diamond-cubic Ge (space group Fd-3m), interstitial Li, at the measured lattice, charge +1
functional: r²SCAN
Bader charge of Ge (mean over 4 atoms 2.5 Å from the defect's centre): -0.14 e
Bader charge of Ge (mean over 2 atoms 2.8 Å from the defect's centre): -0.07 e
Bader charge of Ge (mean over 4 atoms 2.9 Å from the defect's centre): -0.06 e
Bader charge of Ge (mean over 5 atoms 4.7 Å from the defect's centre): 0.01 e

rutile GeO₂, nearest-neighbor N_O–V_O pair, charge -1
functional: r²SCAN
Bader charge of Ge (one atom 1.5 Å from the defect's centre): 2.38 e
Bader charge of O (one atom 2.2 Å from the defect's centre): -1.30 e
Bader charge of Ge (one atom 2.2 Å from the defect's centre): 2.01 e
Bader charge of Ge (one atom 2.4 Å from the defect's centre): 2.50 e
Bader charge of O (one atom 2.4 Å from the defect's centre): -1.30 e
Bader charge of O (one atom 2.5 Å from the defect's centre): -1.28 e